First-principles data

Compound & Symmetry & Theory & Directional harmonic mean hole mass ⟨1/m$_h$*⟩⁻¹ [m₀] \\
\hline
MgPbZrHfO$_6$ & I$\bar{4}$ & PBEsol & 0.903 \\
InB2N2P & P3m1 & r2SCAN & 0.320 \\